First-principles data

Within r2SCAN molecular dynamics, the recoil ejection of HfF from the surface of rearranged form of bare monoclinic HfO2(001), then modified (O replaced by 2 F: 11.4 per nm²) (kick along the outward normal to the group HfF as a whole with ligands that it shared with its neighbours, which has 2 Hf-O, 4 Hf-F and 1 F-Hf bonds to the surface and whose Hf lies 1.22 Å below the highest atom, 1.06 nm² cell at 0 K, one trajectory after a recoil of 20.23 eV, the departing fragment being the kicked atoms with any ligands that hung on them, less any that have broken away) (remark: may be off, as the trajectory didn't conserve energy well) is found to have a kinetic energy of the departing fragment along the surface normal at t = 131.63 fs of 3.23 eV, a kinetic energy of the departing fragment along the surface normal at t = 159.53 fs of 2.56 eV, a kinetic energy of the departing fragment along the surface normal at t = 192.32 fs of 2.17 eV, a kinetic energy of the departing fragment along the surface normal at t = 231.48 fs of 1.48 eV, a kinetic energy of the departing fragment along the surface normal at t = 271.25 fs of 1.36 eV and a kinetic energy of the departing fragment along the surface normal at t = 310.25 fs of 1.79 eV.